At the r2SCAN meta-GGA level, Ti6CuSe2 (P-62m, hexagonal) shows a width of the energy range where the principal components of Re ε differ in sign of 0.00 eV and a mean imaginary dielectric constant ε₂ due to interband transitions at wavelengths of 800 to 2500 nm of 44.
At the r2SCAN meta-GGA level, BaLa(BO3)2 (C2/c, monoclinic) shows an average volume of barium atoms by Bader partitioning of 24.4 Å3, an average volume of lanthanum atoms by Bader partitioning of 18.3 Å3, an average volume of boron atoms by Bader partitioning of 1.6 Å3 and an average volume of oxygen atoms by Bader partitioning of 16.7 Å3.